Computed values

| Compound | Space group | Method | V/N [Å^3/atom] |
|---|---|---|---|
| Ru3Ni | Immm | vdW-DF-cx | 13.0 |